formula & symmetry & case & method & atomic volume [Å³/atom] \\
\hline
rhombohedral K1 Li1 O6 Ta2 & R3, rhombohedral & +1.2% biaxial strain in the (0001) plane & DFT-PBE & 13.1 \\